Simulation summary

Crystal, Theory, Interchain binding energy [meV/Å], Dispersion-uncorrected chain binding energy E_b [meV/Å]
downeyite (selenious anhydride), r²SCAN+D3, 341, 268